Simulation summary

[optB88-vdW//rev-vdW-DF2] SiH2I2(ads) on (Co,Si)-terminated CoSi(100) with I preadsorbed at 5.1 nm⁻², periodic surface cell of 1.17 square nanometres (remark: the same calculation in rev-vdW-DF2 missed its lab check on clean surfaces; it may split as it lands; an adsorbate has partly split; an adsorbed state may be short-lived; the search may have missed a lower arrangement of the layer; it binds differently on the clean surface): change in adsorption energy from the clean surface (positive if weaker) = 1.89 eV